DFT results

Crystal & Space group & System & Theory & Remark & Result \\
\hline
MnCo4Ga3 & Pmmm & +0.8% biaxial strain in the (100) plane & PBEsol+DMFT & - & largest lasting magnetic moment of any d shell in the paramagnetic regime 3.387 Bohr magnetons; largest instantaneous d-shell moment m$_{inst}$ 3.580 Bohr magnetons \\
Y3RhZn2 & P4/mmm & - & PBEsol+DMFT & - & largest lasting magnetic moment of any d shell in the paramagnetic regime 0.059 Bohr magnetons; largest instantaneous d-shell moment m$_{inst}$ 1.195 Bohr magnetons; mass enhancement m*/m 1.021 \\
HfRh$_2$P$_2$ & P-3m1, #164 & - & PBEsol+DMFT & - & largest lasting magnetic moment of any d shell in the paramagnetic regime 0.059 Bohr magnetons; largest instantaneous d-shell moment m$_{inst}$ 1.195 Bohr magnetons; mass enhancement m*/m 1.055 \\
L12 FePt$_3$ & - & at 10 GPa & PBEsol+DMFT & not the ground state & largest lasting magnetic moment of any d shell in the paramagnetic regime 2.854 Bohr magnetons; largest instantaneous d-shell moment m$_{inst}$ 3.005 Bohr magnetons \\
MnCo4Te6 & R-3 & -3% biaxial strain in the (0001) plane & PBEsol+DMFT & not the ground state & largest lasting magnetic moment of any d shell in the paramagnetic regime 2.942 Bohr magnetons; largest instantaneous d-shell moment m$_{inst}$ 3.200 Bohr magnetons \\
La$_2$Pd$_2$Au$_3$ & C2/m, #12 & +0.75% biaxial strain in the (010) plane & PBEsol+DMFT & - & largest lasting magnetic moment of any d shell in the paramagnetic regime 0.000 Bohr magnetons; largest instantaneous d-shell moment m$_{inst}$ 0.690 Bohr magnetons; mass enhancement m*/m 1.005 \\
PrVOSe$_2$ & C2/m, #12 & -1.5% biaxial strain in the (001) plane & PBEsol+DMFT & - & largest lasting magnetic moment of any d shell in the paramagnetic regime 2.127 Bohr magnetons; largest instantaneous d-shell moment m$_{inst}$ 2.515 Bohr magnetons \\
Pd$_6$CoAl$_2$ & Fmmm, #69 & -1% biaxial strain in the (001) plane & PBEsol+DMFT & - & largest lasting magnetic moment of any d shell in the paramagnetic regime 1.863 Bohr magnetons; largest instantaneous d-shell moment m$_{inst}$ 1.968 Bohr magnetons \\
Cu$_2$PbS$_2$Te & Imm2, #44 & at 0.5 GPa & PBEsol+DMFT & - & largest lasting magnetic moment of any d shell in the paramagnetic regime 0.020 Bohr magnetons; largest instantaneous d-shell moment m$_{inst}$ 0.439 Bohr magnetons; mass enhancement m*/m 1.009 \\
Cu3Au-type TiPt$_3$ & - & -1% uniaxial strain along [001] & PBEsol+DMFT & - & largest lasting magnetic moment of any d shell in the paramagnetic regime 0.092 Bohr magnetons; largest instantaneous d-shell moment m$_{inst}$ 1.553 Bohr magnetons; mass enhancement m*/m 1.080 \\
PdSiP$_2$ & Ima2, #46 & - & PBEsol+DMFT & - & largest lasting magnetic moment of any d shell in the paramagnetic regime 0.032 Bohr magnetons; largest instantaneous d-shell moment m$_{inst}$ 0.827 Bohr magnetons; mass enhancement m*/m 1.026 \\
Co$_5$GaC$_2$ & Immm, #71 & -0.5% biaxial strain in the (001) plane & PBEsol+DMFT & - & largest lasting magnetic moment of any d shell in the paramagnetic regime 0.494 Bohr magnetons; largest instantaneous d-shell moment m$_{inst}$ 1.522 Bohr magnetons; mass enhancement m*/m 1.546 \\
MnV2Te4 & Cm & - & PBEsol+DMFT & - & largest lasting magnetic moment of any d shell in the paramagnetic regime 3.288 Bohr magnetons; largest instantaneous d-shell moment m$_{inst}$ 3.478 Bohr magnetons \\
HfZrCo2Pt2Zn2 & P-4m2 & on the lattice of HfZrCo2Ni2Zn2 & PBEsol+DMFT & - & largest lasting magnetic moment of any d shell in the paramagnetic regime 0.472 Bohr magnetons; largest instantaneous d-shell moment m$_{inst}$ 1.424 Bohr magnetons; mass enhancement m*/m 1.627 \\
Ni$_7$Ag$_2$ & P-62m, #189 & - & PBEsol+DMFT & - & largest lasting magnetic moment of any d shell in the paramagnetic regime 0.396 Bohr magnetons; largest instantaneous d-shell moment m$_{inst}$ 1.038 Bohr magnetons; mass enhancement m*/m 2.619 \\
CrSi & P2$_1$/c, #14 & -3% uniaxial strain along [100] & PBEsol+DMFT & - & largest lasting magnetic moment of any d shell in the paramagnetic regime 0.299 Bohr magnetons; largest instantaneous d-shell moment m$_{inst}$ 1.960 Bohr magnetons; mass enhancement m*/m 1.353 \\
Ti3S3Se2Te & P3m1 & - & PBEsol+DMFT & - & largest lasting magnetic moment of any d shell in the paramagnetic regime 0.087 Bohr magnetons; largest instantaneous d-shell moment m$_{inst}$ 1.517 Bohr magnetons; mass enhancement m*/m 1.084 \\
PdPt & Amm2 & on the lattice of NiPt & PBEsol+DMFT & - & largest lasting magnetic moment of any d shell in the paramagnetic regime 0.073 Bohr magnetons; largest instantaneous d-shell moment m$_{inst}$ 0.771 Bohr magnetons; mass enhancement m*/m 1.056 \\
Sr2NiI & P21/m & on the lattice of Sr2PtI & PBEsol+DMFT & - & largest lasting magnetic moment of any d shell in the paramagnetic regime 0.000 Bohr magnetons; largest instantaneous d-shell moment m$_{inst}$ 0.446 Bohr magnetons; mass enhancement m*/m 1.001 \\
Zr2CoAs2 & P63/mmc & - & PBEsol+DMFT & - & largest lasting magnetic moment of any d shell in the paramagnetic regime 0.521 Bohr magnetons; largest instantaneous d-shell moment m$_{inst}$ 1.406 Bohr magnetons; mass enhancement m*/m 1.928 \\
C$_4$H$_{24}$Cl$_2$N$_8$NiO$_8$S$_4$ & P-1, #2 & - & PBEsol+DMFT & - & largest lasting magnetic moment of any d shell in the paramagnetic regime 1.843 Bohr magnetons; largest instantaneous d-shell moment m$_{inst}$ 1.887 Bohr magnetons \\
FeMo$_4$CoAl$_6$ & Amm2, #38 & - & PBEsol+DMFT & - & largest lasting magnetic moment of any d shell in the paramagnetic regime 0.607 Bohr magnetons; largest instantaneous d-shell moment m$_{inst}$ 1.839 Bohr magnetons; mass enhancement m*/m 1.328 \\
Ti$_3$TaC$_2$N$_2$ & R-3m, #166 & +2.25% biaxial strain in the (10-10) plane & PBEsol+DMFT & - & largest lasting magnetic moment of any d shell in the paramagnetic regime 0.111 Bohr magnetons; largest instantaneous d-shell moment m$_{inst}$ 1.482 Bohr magnetons; mass enhancement m*/m 1.130 \\
SrCuSe2 & Cmcm & +1.2% biaxial strain in the (001) plane & PBEsol+DMFT & - & largest lasting magnetic moment of any d shell in the paramagnetic regime 0.009 Bohr magnetons; largest instantaneous d-shell moment m$_{inst}$ 0.423 Bohr magnetons; mass enhancement m*/m 1.006 \\
FePtPdCu & I-4m2, #119 & - & PBEsol+DMFT & - & largest lasting magnetic moment of any d shell in the paramagnetic regime 2.836 Bohr magnetons; largest instantaneous d-shell moment m$_{inst}$ 2.976 Bohr magnetons \\
corundum-type V$_2$O$_3$ & R-3c, #167 & at 6 GPa & PBEsol+DMFT & - & largest lasting magnetic moment of any d shell in the paramagnetic regime 1.550 Bohr magnetons; largest instantaneous d-shell moment m$_{inst}$ 2.037 Bohr magnetons; mass enhancement m*/m 4.521 \\
MoAg & Pmma & - & PBEsol+DMFT & - & largest lasting magnetic moment of any d shell in the paramagnetic regime 0.163 Bohr magnetons; largest instantaneous d-shell moment m$_{inst}$ 1.806 Bohr magnetons; mass enhancement m*/m 1.158 \\
MnRuRhGa & R3m & at 3 GPa & PBEsol+DMFT & - & largest lasting magnetic moment of any d shell in the paramagnetic regime 3.320 Bohr magnetons; largest instantaneous d-shell moment m$_{inst}$ 3.544 Bohr magnetons \\
Hf$_8$Cr & I4/mmm, #139 & on the lattice of Nb8Cr & PBEsol+DMFT & - & largest lasting magnetic moment of any d shell in the paramagnetic regime 0.559 Bohr magnetons; largest instantaneous d-shell moment m$_{inst}$ 2.029 Bohr magnetons; mass enhancement m*/m 1.096 \\
MgMnRh$_2$ & Fm-3m, #225 & on the lattice of MgTaRh2 & PBEsol+DMFT & - & largest lasting magnetic moment of any d shell in the paramagnetic regime 3.931 Bohr magnetons; largest instantaneous d-shell moment m$_{inst}$ 4.041 Bohr magnetons \\
Nb$_2$VSnSe$_8$ & P3m1, #156 & - & PBEsol+DMFT & - & largest lasting magnetic moment of any d shell in the paramagnetic regime 1.153 Bohr magnetons; largest instantaneous d-shell moment m$_{inst}$ 2.100 Bohr magnetons; mass enhancement m*/m 1.671 \\
infinite-layer SrCuO$_2$ & - & -2.4% biaxial strain in the (100) plane & PBEsol+DMFT & - & largest lasting magnetic moment of any d shell in the paramagnetic regime 0.163 Bohr magnetons; largest instantaneous d-shell moment m$_{inst}$ 0.754 Bohr magnetons; mass enhancement m*/m 1.617 \\